Computed values

PBE0-D3(BJ)/SMD//B3LYP-D4 with 12 explicit outer waters predicts that the aqueous ligand substitution [Ti(OH)₄(H₂O)₂] + H⁺ + Cl⁻ → [TiCl(OH)₃(H₂O)₂] + H₂O (remark: not checked against measurements, and ωB97M-V/SMD's mean absolute error on binding constants is 1.8 log units) has a log_10 K (25 °C) of 1.7. PBEsol on r²SCAN+rVV10 geometries predicts that the Zn_Li defect at the (11-20) 180° domain wall in R3c LiNbO₃ (the Y wall, charge +1, defect at (0.25, 0.25, 0.25) of the non-polar parent's rhombohedral cell, one defect per 82 Å² of wall) (remark: not checked against measurements) has an Eb of the pristine domain wall (same wall area) of 0.172 eV. scalar-relativistic Hartree-Fock predicts that a two-atom system of uncharged Pd and Cs in free space (lowest electronic state found, head-on collision, by centre-of-mass energy) (remark: not checked against measurements) has a distance of closest approach at 1000 eV of 0.728 Å and a distance of closest approach at 3000 eV of 0.525 Å. r²SCAN-D4//ωB97X-D3(BJ) predicts that the gas-phase dissociation InMe2(OH2) → InMe(OH2) + CH3 (remark: not checked against measurements) has a dissociation energy at 0 K of 1.13 eV. RPBE predicts that a coherently strained Ag film on clean Ta-terminated θ-TaN(0001) (remark: the same calculation in r2SCAN+rVV10 missed its lab check on wetting) has an energy change per atom on transferring metal from its unstrained bulk to monolayer 1 (negative when it wets) of -0.55 eV, a film growth energy per atom for monolayer 2, referenced to the relaxed bulk metal of -0.14 eV, a film growth energy per atom for monolayer 3, referenced to the relaxed bulk metal of -0.02 eV, an energy per unit area to cover the bare substrate with one monolayer taken from the bulk metal of -1.18 J/m² and an Eb per atom at 1 ML vs. free atoms (positive = bound) of 2.56 eV. LAK + Boltzmann transport with a constant mean free path gives cubic Sc₃PbB (Pm-3m) (r2SCAN structure) (remark: the same calculation in r2SCAN missed its lab check; the mean Hall coefficient's sign depends on the scattering that is assumed) an ordinary RH (295 K, B → 0) of 2.66 ×10⁻¹⁰ m³/C. r2SCAN predicts that a Ga atom (bonded to 4 O at 1.84 to 1.86 Å) in amorphous mixed oxide of indium, gallium and zinc in the atomic proportions 2:1:1 (defect-free, quenched sample 3) (remark: such values missed their lab check; a learned potential made the glass) has a C_Q(⁷¹Ga) of -10.0 MHz and an asymmetry parameter of the nuclear quadrupole interaction of 0.83. r²SCAN+rVV10 predicts that Co3/Ru(0001) (lowest form found, unreacted with the surface) (remark: this method missed its lab check; the reference is hcp Co, though this method puts fcc lower) has a formation energy per atom relative to the bulk metal of 0.61 eV. PBEsol (partly with r²SCAN force constants) + T-matrix and Boltzmann transport gives Ti on Zn's site in ZnInGaO4 (R3m) (ordered model, charge +2, no free-carrier scattering, 1e20 defects/cm³, averaged over directions) (remark: the same calculation in r2SCAN missed its lab check on dopants that give free carriers; the defect's scattering is probably a little low; the real, disordered material conducts heat much less well; probably a little high, from the phonon mesh) a relative decrease in lattice thermal conductivity κL at 300 K of 13 % and an increase in thermal resistivity at 300 K of 6.3 m K/kW. r2SCAN predicts that an O atom (bonded to 1 In and 3 Zn; 3.19 Å from the defect) at interstitial H (charge -1; as H on metal; nearest metals Zn at 1.6 Å, Zn at 1.7 Å, Zn at 2.7 Å, Zn at 2.8 Å and In at 2.8 Å) in a-In-Zn-O (cation ratio In:Zn = 1:5) (remark: not checked against measurements; a learned potential made the glass; usually not the lowest form at this charge; without the cell's charged background, about 0.2 eV higher per unit of positive charge; with the core hole its sign may differ) has an initial-state O 1s core-level shift (CLS) from the mean O binding energy in the defect-free film of 0.15 eV and an initial-state O 1s core-level binding energy shift relative to the same atom in the defect-free structure of -0.05 eV. ωB97M-V/SMD//B3LYP-D4 predicts that the first activated complex formed as HCl splits the germanium–oxygen bond of Ge(OH)₃-OGe(OH)₃ (a cluster mimicking GeO₂) in aqueous solution (3 further explicit waters, etchant at 1 mol/L, its parts already together, associative path; at this point: Ge-Cl forms) has a Ge-O Wiberg bond order (bond to the leaving group) of 0.70, a q_IAO(central Ge) of 1.71 e, a charge of the departing O atom in the intrinsic atomic orbital basis of -0.93 e and a Wiberg bond index (WBI) for the incipient Ge–Cl bond of 0.23. r2SCAN predicts that monoclinic ZrO₂ in P21/c symmetry with an Si fraction of 12.5% on the cation sites, dopants occupying neighbouring cation planes in turn, the planes normal to c of the polar phase (stress-free, Zr28Si4O64 cell) (remark: the monoclinic phase is strongly distorted) has an average clamped static dielectric constant of 19.9, a lowest principal static κ at fixed strain of 16.7, an intermediate principal low-frequency dielectric constant at constant strain, ionic plus electronic of 19.7 and a maximum principal value of the clamped static dielectric tensor (constant strain) of 23.1. ωB97M-V/SMD//B3LYP-D4 with 12 explicit outer waters predicts that the aqueous half-reaction [WO3(OH)]⁻ + 2 H2O + e⁻ ⇌ [WO(OH)5]²⁻ (remark: the method's mean absolute error on like measurements is 0.19 V) has a standard reduction potential vs. SHE of -1.05 V. B2GP-PLYP-D3(BJ)//ωB97X-D3(BJ) predicts that the gas-phase dissociative ionization e⁻ + Be(OH) → Be⁺ + OH + 2 e⁻ (remark: not checked against measurements) has a minimum energy thermochemically required for the reaction at 0 K of 13.62 eV. scalar-relativistic MP2 gives a two-atom system of uncharged Si and Ni in free space (lowest electronic state found, head-on collision, by centre-of-mass energy) (remark: not checked against measurements; far from CCSD(T), as second order isn't enough) a distance of closest approach at 1 eV of 1.439 Å, a distance of closest approach at 3 eV of 1.393 Å and a distance of closest approach at 10 eV of 1.276 Å. RPBE ΔSCF on r²SCAN+rVV10 geometries predicts that an N atom (bonded to N, and to Ti of the surface) of intact adsorbed N2O on bare (100) face of TiN (coverage 0.86 per nm²) (remark: its lab check passed, but had no case like this; at best metastable, as a reacted form is lower) has a BE(N 1s) relative to the Fermi edge with single-line experimental calibration of 397.61 eV and a XPS chemical shift of N 1s from the substrate component of 0.40 eV.